## WSSe (R3m), ultrathin sheet, layer count 1
DFT-LDA results
remark: doubtful
CBM depth below vacuum: 3.49 eV

## AgNaCl₂ (Pmmn)
GGA-PBEsol results
volume: 21.0 Å3/atom

## Ge₂Bi₂Te₅ (Cm)
r²SCAN results
harmonic mean of the directional hole effective masses: 0.153 m_0

## NiAs-type SnPt, (101̄0) face, 14.3 Å thick film
PET-OMat-S (machine-learned potential) results
surface energy per unit area: 0.77 J/m²